Simulation summary

Compound	Space group	Functional	Result
monoclinic Co$_{2}$Sc$_{2}$Se$_{5}$	Cm, No. 8	r2SCAN+rVV10	lowest energy among non-FM spin configurations, referenced to FM -178 meV per magnetic atom
tetragonal Co$_{2}$MgO$_{3}$	P4/mmm, No. 123	r2SCAN+U	volume 9.6 A^3/atom